Relaxed structures from a DFT study of HI adsorbed on Mo(110) precovered with 1.8 CH2CHCHCH2 per nm²

They can include metastable forms and reference structures, such as a clean host or a free molecule. Learned potentials proposed many of the starting structures, and made any amorphous part.

A slab (C8H13IMo64), relaxed in rev-vdW-DF2 with the first 32 atoms held:
86
Lattice="10.9074 0 0 -3.6358 10.2836 0 0 0 22.5" pbc="T T F"
Mo 0 0 6
Mo 2.727 0 6
Mo 5.454 0 6
Mo 8.181 0 6
Mo -0.909 2.571 6
Mo 1.818 2.571 6
Mo 4.545 2.571 6
Mo 7.272 2.571 6
Mo -1.818 5.142 6
Mo 0.909 5.142 6
Mo 3.636 5.142 6
Mo 6.363 5.142 6
Mo -2.727 7.713 6
Mo 0 7.713 6
Mo 2.727 7.713 6
Mo 5.454 7.713 6
Mo 0.909 1.285 8.226
Mo 3.636 1.285 8.226
Mo 6.363 1.285 8.226
Mo 9.089 1.285 8.226
Mo 0 3.856 8.226
Mo 2.727 3.856 8.226
Mo 5.454 3.856 8.226
Mo 8.181 3.856 8.226
Mo -0.909 6.427 8.226
Mo 1.818 6.427 8.226
Mo 4.545 6.427 8.226
Mo 7.272 6.427 8.226
Mo -1.818 8.998 8.226
Mo 0.909 8.998 8.226
Mo 3.636 8.998 8.226
Mo 6.363 8.998 8.226
Mo 0.009 0.005 10.444
Mo 6.377 5.16 10.435
Mo 0.014 7.734 10.432
Mo 2.739 7.692 10.442
Mo 8.16 0.006 10.498
Mo 4.553 2.548 10.473
Mo -0.906 2.561 10.467
Mo 1.792 2.582 10.491
Mo 7.248 2.577 10.456
Mo -1.792 5.114 10.46
Mo 0.923 5.141 10.467
Mo 3.665 5.125 10.471
Mo -2.715 7.711 10.482
Mo 5.45 7.719 10.476
Mo -0.933 10.279 10.451
Mo 1.821 10.268 10.477
Mo 0.95 8.927 12.548
Mo 3.587 1.238 12.581
Mo 0.89 1.266 12.611
Mo 9.098 1.266 12.555
Mo 8.206 3.828 12.575
Mo 1.873 6.381 12.583
Mo 4.514 6.388 12.65
Mo 7.307 6.405 12.601
Mo -1.883 9.005 12.632
Mo 2.713 3.853 12.653
Mo 5.452 3.861 12.7
Mo -0.894 6.441 12.675
Mo 3.584 9.015 12.654
Mo 6.413 8.953 12.654
Mo 6.285 1.308 12.77
Mo -0.047 3.869 12.78
C 4.898 1.204 14.58
C 4.445 3.695 14.595
C 9.527 3.869 14.624
C 5.007 5.053 14.613
C -1.779 6.369 14.636
C -1.209 7.727 14.564
H 3.767 1.109 14.671
H 8.399 3.814 14.709
C 5.379 2.572 14.766
C -0.864 5.23 14.772
H 4.221 5.828 14.804
H -1.975 8.52 14.785
H 3.363 3.539 14.852
H 8.063 6.246 14.936
H -0.287 7.914 15.133
I 5.015 8.905 15.067
H 5.33 0.425 15.22
H 5.893 5.223 15.241
H -0.966 3.09 15.274
H 6.232 2.735 15.437
H 0.037 5.381 15.377
H 8.732 0.22 15.823

A slab (C8H13IMo64), relaxed in rev-vdW-DF2 with the first 32 atoms held:
86
Lattice="10.9074 0 0 -3.6358 10.2836 0 0 0 22.5" pbc="T T F"
Mo 0 0 6
Mo 2.727 0 6
Mo 5.454 0 6
Mo 8.181 0 6
Mo -0.909 2.571 6
Mo 1.818 2.571 6
Mo 4.545 2.571 6
Mo 7.272 2.571 6
Mo -1.818 5.142 6
Mo 0.909 5.142 6
Mo 3.636 5.142 6
Mo 6.363 5.142 6
Mo -2.727 7.713 6
Mo 0 7.713 6
Mo 2.727 7.713 6
Mo 5.454 7.713 6
Mo 0.909 1.285 8.226
Mo 3.636 1.285 8.226
Mo 6.363 1.285 8.226
Mo 9.089 1.285 8.226
Mo 0 3.856 8.226
Mo 2.727 3.856 8.226
Mo 5.454 3.856 8.226
Mo 8.181 3.856 8.226
Mo -0.909 6.427 8.226
Mo 1.818 6.427 8.226
Mo 4.545 6.427 8.226
Mo 7.272 6.427 8.226
Mo -1.818 8.998 8.226
Mo 0.909 8.998 8.226
Mo 3.636 8.998 8.226
Mo 6.363 8.998 8.226
Mo 3.642 5.142 10.435
Mo 6.357 5.147 10.421
Mo 5.452 7.702 10.446
Mo -3.621 10.278 10.444
Mo -0.901 10.274 10.427
Mo 5.46 0.012 10.454
Mo 8.182 0.003 10.489
Mo -0.899 2.567 10.475
Mo 1.817 2.555 10.456
Mo 4.548 2.595 10.463
Mo 7.272 2.574 10.481
Mo -1.814 5.138 10.463
Mo 0.908 5.132 10.49
Mo -2.724 7.733 10.463
Mo 0.001 7.711 10.495
Mo 2.732 7.708 10.478
Mo 3.674 1.181 12.546
Mo 7.303 6.325 12.546
Mo 0.902 1.29 12.634
Mo 9.093 1.334 12.621
Mo 5.447 3.827 12.637
Mo 8.242 3.838 12.621
Mo -0.004 3.899 12.643
Mo 1.882 6.42 12.647
Mo 4.558 6.432 12.63
Mo 3.645 9.069 12.602
Mo 6.42 1.331 12.708
Mo 2.722 3.822 12.705
Mo -0.895 6.447 12.698
Mo -1.838 8.964 12.65
Mo 0.941 9 12.669
Mo 6.352 8.967 12.692
C 3.82 2.554 14.418
C 1.372 2.964 14.431
C 7.389 7.692 14.42
C 4.967 8.141 14.406
H 3.518 1.433 14.511
H 7.06 6.578 14.508
H 1.199 1.845 14.644
C 5.287 2.741 14.596
H 4.775 7.024 14.629
C -2.057 7.856 14.6
C 2.726 3.397 14.846
C 6.316 8.557 14.839
H 5.786 1.77 14.867
H 0.561 3.525 14.947
H -1.594 6.87 14.875
H 4.17 8.725 14.915
I 1.268 7.544 15.135
H 5.623 3.486 15.338
H -1.715 8.599 15.342
H 2.861 4.213 15.562
H 6.459 9.37 15.555
H 2.605 8.16 16.107

A slab (C8H13IMo64), relaxed in rev-vdW-DF2 with the first 32 atoms held:
86
Lattice="10.9074 0 0 -3.6358 10.2836 0 0 0 22.5" pbc="T T F"
Mo 0 0 6
Mo 2.727 0 6
Mo 5.454 0 6
Mo 8.181 0 6
Mo -0.909 2.571 6
Mo 1.818 2.571 6
Mo 4.545 2.571 6
Mo 7.272 2.571 6
Mo -1.818 5.142 6
Mo 0.909 5.142 6
Mo 3.636 5.142 6
Mo 6.363 5.142 6
Mo -2.727 7.713 6
Mo 0 7.713 6
Mo 2.727 7.713 6
Mo 5.454 7.713 6
Mo 0.909 1.285 8.226
Mo 3.636 1.285 8.226
Mo 6.363 1.285 8.226
Mo 9.089 1.285 8.226
Mo 0 3.856 8.226
Mo 2.727 3.856 8.226
Mo 5.454 3.856 8.226
Mo 8.181 3.856 8.226
Mo -0.909 6.427 8.226
Mo 1.818 6.427 8.226
Mo 4.545 6.427 8.226
Mo 7.272 6.427 8.226
Mo -1.818 8.998 8.226
Mo 0.909 8.998 8.226
Mo 3.636 8.998 8.226
Mo 6.363 8.998 8.226
Mo 10.893 0.001 10.445
Mo 0.031 7.721 10.429
Mo -0.934 10.271 10.424
Mo 8.16 0.023 10.479
Mo -0.9 2.569 10.455
Mo 1.811 2.572 10.495
Mo 4.567 2.566 10.469
Mo 7.251 2.555 10.459
Mo -1.805 5.121 10.461
Mo 0.913 5.142 10.457
Mo 3.644 5.148 10.472
Mo 6.364 5.161 10.465
Mo -2.707 7.704 10.478
Mo 2.747 7.704 10.459
Mo 5.468 7.715 10.471
Mo 1.8 10.272 10.475
Mo 8.204 3.831 12.549
Mo 9.11 1.244 12.579
Mo 0.875 1.312 12.631
Mo 2.718 3.842 12.631
Mo 5.467 3.879 12.613
Mo 1.873 6.406 12.618
Mo -1.849 8.986 12.58
Mo 0.963 8.968 12.564
Mo 3.642 9.043 12.592
Mo 6.377 8.99 12.61
Mo 3.62 1.266 12.677
Mo -0.898 6.444 12.664
Mo 4.603 6.409 12.684
Mo 7.275 6.451 12.653
Mo 6.31 1.334 12.777
Mo -0.045 3.872 12.761
C 2.298 1.196 14.578
C 3.378 2.193 14.605
C 5.877 2.605 14.619
C 9.5 3.869 14.592
C -1.822 6.363 14.601
C -1.24 7.714 14.554
H 5.589 3.698 14.728
H 8.373 3.823 14.672
H 1.29 1.648 14.781
C 4.746 1.695 14.772
C -0.902 5.23 14.755
H -2.013 8.496 14.758
H 3.149 3.256 14.882
H 8.009 6.24 14.89
I 3.143 6.927 15.073
H -0.324 7.891 15.138
H 2.443 0.296 15.188
H -1.001 3.088 15.245
H 6.744 2.432 15.268
H 4.88 0.802 15.394
H -0.018 5.386 15.384
H 3.244 5.456 16.11

A slab (C8H13IMo64), relaxed in rev-vdW-DF2 with the first 32 atoms held:
86
Lattice="10.9074 0 0 -3.6358 10.2836 0 0 0 22.5" pbc="T T F"
Mo 0 0 6
Mo 2.727 0 6
Mo 5.454 0 6
Mo 8.181 0 6
Mo -0.909 2.571 6
Mo 1.818 2.571 6
Mo 4.545 2.571 6
Mo 7.272 2.571 6
Mo -1.818 5.142 6
Mo 0.909 5.142 6
Mo 3.636 5.142 6
Mo 6.363 5.142 6
Mo -2.727 7.713 6
Mo 0 7.713 6
Mo 2.727 7.713 6
Mo 5.454 7.713 6
Mo 0.909 1.285 8.226
Mo 3.636 1.285 8.226
Mo 6.363 1.285 8.226
Mo 9.089 1.285 8.226
Mo 0 3.856 8.226
Mo 2.727 3.856 8.226
Mo 5.454 3.856 8.226
Mo 8.181 3.856 8.226
Mo -0.909 6.427 8.226
Mo 1.818 6.427 8.226
Mo 4.545 6.427 8.226
Mo 7.272 6.427 8.226
Mo -1.818 8.998 8.226
Mo 0.909 8.998 8.226
Mo 3.636 8.998 8.226
Mo 6.363 8.998 8.226
Mo 0.013 0.006 10.446
Mo 7.253 2.558 10.448
Mo 3.652 5.142 10.439
Mo 6.384 5.154 10.447
Mo 0.02 7.729 10.43
Mo -0.938 10.273 10.435
Mo 8.173 0 10.498
Mo -0.906 2.564 10.47
Mo 1.792 2.566 10.481
Mo 4.521 2.567 10.46
Mo -1.8 5.116 10.465
Mo 0.926 5.145 10.481
Mo -2.715 7.703 10.483
Mo 2.743 7.697 10.465
Mo 5.467 7.716 10.472
Mo 1.81 10.278 10.496
Mo 0.928 1.278 12.6
Mo 3.658 1.298 12.645
Mo 9.081 1.257 12.557
Mo 5.532 3.827 12.556
Mo 8.178 3.82 12.609
Mo 1.841 6.423 12.601
Mo 4.539 6.376 12.641
Mo 7.288 6.409 12.646
Mo -1.864 9.019 12.623
Mo 0.942 8.95 12.581
Mo 6.407 8.951 12.648
Mo 6.328 1.239 12.714
Mo 2.751 3.883 12.713
Mo -0.897 6.439 12.674
Mo 3.563 9.039 12.676
Mo -0.069 3.849 12.756
C 4.294 3.251 14.437
C 3.106 5.414 14.437
H 5.242 3.921 14.524
C 4.629 1.811 14.607
C 9.519 3.869 14.615
H 4.131 5.912 14.631
C -1.81 6.369 14.62
C -1.236 7.727 14.561
H 8.393 3.793 14.726
C -0.888 5.236 14.768
H -2 8.52 14.777
H 5.71 1.681 14.89
C 3.131 3.997 14.865
H 8.026 6.238 14.918
H 2.347 6.028 14.967
H -0.32 7.908 15.142
I 5.034 8.776 15.072
H 4.033 1.224 15.325
H -0.955 3.094 15.259
H -0.002 5.397 15.395
H 2.422 3.606 15.6
H 8.616 0.061 15.867

A slab (C8H13IMo64), relaxed in rev-vdW-DF2 with the first 32 atoms held:
86
Lattice="10.9074 0 0 -3.6358 10.2836 0 0 0 22.5" pbc="T T F"
Mo 0 0 6
Mo 2.727 0 6
Mo 5.454 0 6
Mo 8.181 0 6
Mo -0.909 2.571 6
Mo 1.818 2.571 6
Mo 4.545 2.571 6
Mo 7.272 2.571 6
Mo -1.818 5.142 6
Mo 0.909 5.142 6
Mo 3.636 5.142 6
Mo 6.363 5.142 6
Mo -2.727 7.713 6
Mo 0 7.713 6
Mo 2.727 7.713 6
Mo 5.454 7.713 6
Mo 0.909 1.285 8.226
Mo 3.636 1.285 8.226
Mo 6.363 1.285 8.226
Mo 9.089 1.285 8.226
Mo 0 3.856 8.226
Mo 2.727 3.856 8.226
Mo 5.454 3.856 8.226
Mo 8.181 3.856 8.226
Mo -0.909 6.427 8.226
Mo 1.818 6.427 8.226
Mo 4.545 6.427 8.226
Mo 7.272 6.427 8.226
Mo -1.818 8.998 8.226
Mo 0.909 8.998 8.226
Mo 3.636 8.998 8.226
Mo 6.363 8.998 8.226
Mo 4.546 2.586 10.444
Mo -1.792 5.162 10.442
Mo 8.167 7.712 10.447
Mo 5.418 0.003 10.471
Mo 8.177 0.007 10.452
Mo -0.907 2.587 10.468
Mo 1.839 2.571 10.457
Mo 7.282 2.553 10.468
Mo 0.922 5.127 10.467
Mo 6.382 5.139 10.481
Mo 3.664 5.159 10.463
Mo 0.002 7.714 10.483
Mo 2.73 7.713 10.479
Mo 5.469 7.723 10.453
Mo -0.928 10.281 10.458
Mo 7.232 10.277 10.461
Mo 0.801 1.285 12.56
Mo 6.338 1.264 12.598
Mo 2.709 3.806 12.627
Mo 5.439 3.831 12.645
Mo -0.854 6.417 12.588
Mo 7.22 6.437 12.636
Mo -1.8 8.989 12.633
Mo 0.925 9.006 12.642
Mo 3.656 8.996 12.554
Mo 6.356 8.978 12.593
Mo 3.602 1.233 12.723
Mo 0.064 3.901 12.672
Mo 8.204 3.881 12.681
Mo 4.597 6.368 12.656
Mo 1.773 6.486 12.659
Mo 9.005 1.313 12.751
C 2.022 1.836 14.439
H 1.07 1.17 14.529
C -0.395 9.963 14.455
C 7.65 1.285 14.605
C 1.716 3.283 14.582
C 7.221 3.784 14.593
C 7.8 5.139 14.575
H 6.525 1.192 14.714
H -1.392 9.427 14.654
C 8.137 2.653 14.771
H 7.032 5.934 14.778
C 3.187 1.102 14.866
H 0.646 3.455 14.876
H 6.135 3.655 14.856
H 0.393 9.39 14.988
I 3.196 6.87 15.059
H 8.097 0.509 15.238
H 8.701 5.31 15.18
H 2.338 3.858 15.3
H 9.009 2.818 15.413
H 3.9 1.51 15.588
H 3.251 5.388 16.075

A slab (C8H12Mo64), relaxed in rev-vdW-DF2 with the first 32 atoms held:
84
Lattice="10.9074 0 0 -3.6358 10.2836 0 0 0 22.5" pbc="T T F"
Mo 0 0 6
Mo 2.727 0 6
Mo 5.454 0 6
Mo 8.181 0 6
Mo -0.909 2.571 6
Mo 1.818 2.571 6
Mo 4.545 2.571 6
Mo 7.272 2.571 6
Mo -1.818 5.142 6
Mo 0.909 5.142 6
Mo 3.636 5.142 6
Mo 6.363 5.142 6
Mo -2.727 7.713 6
Mo 0 7.713 6
Mo 2.727 7.713 6
Mo 5.454 7.713 6
Mo 0.909 1.285 8.226
Mo 3.636 1.285 8.226
Mo 6.363 1.285 8.226
Mo 9.089 1.285 8.226
Mo 0 3.856 8.226
Mo 2.727 3.856 8.226
Mo 5.454 3.856 8.226
Mo 8.181 3.856 8.226
Mo -0.909 6.427 8.226
Mo 1.818 6.427 8.226
Mo 4.545 6.427 8.226
Mo 7.272 6.427 8.226
Mo -1.818 8.998 8.226
Mo 0.909 8.998 8.226
Mo 3.636 8.998 8.226
Mo 6.363 8.998 8.226
Mo 3.67 5.148 10.442
Mo -1.792 5.162 10.443
Mo 8.164 7.714 10.45
Mo 5.418 0.002 10.476
Mo 8.174 0.001 10.462
Mo -0.909 2.586 10.465
Mo 1.837 2.571 10.457
Mo 4.546 2.587 10.452
Mo 7.28 2.553 10.468
Mo 0.933 5.134 10.476
Mo 6.388 5.134 10.48
Mo -0.004 7.717 10.483
Mo 2.727 7.713 10.47
Mo 5.459 7.717 10.451
Mo -0.931 10.28 10.456
Mo 7.232 10.28 10.458
Mo 0.798 1.294 12.559
Mo 6.339 1.257 12.594
Mo 5.44 3.848 12.642
Mo -0.855 6.419 12.585
Mo 4.542 6.398 12.593
Mo 7.221 6.444 12.627
Mo 1.806 6.459 12.618
Mo 3.657 8.948 12.586
Mo -1.81 8.999 12.63
Mo 0.929 8.985 12.635
Mo 6.343 8.98 12.594
Mo 3.595 1.243 12.71
Mo 2.709 3.837 12.659
Mo 0.069 3.903 12.674
Mo 8.203 3.883 12.678
Mo 9 1.311 12.753
C 2.043 1.849 14.438
C -0.395 9.961 14.429
H 1.088 1.19 14.526
C 7.642 1.29 14.605
C 1.739 3.295 14.616
C 7.215 3.793 14.59
C 7.8 5.143 14.57
H -1.391 9.427 14.645
H 6.516 1.194 14.708
C 8.126 2.658 14.772
H 6.127 3.669 14.846
H 7.038 5.943 14.775
C 3.203 1.096 14.854
H 0.669 3.457 14.906
H 0.403 9.377 14.942
H 8.087 0.515 15.24
H 8.705 5.31 15.169
H 2.358 3.865 15.329
H 8.999 2.823 15.413
H 3.924 1.488 15.577
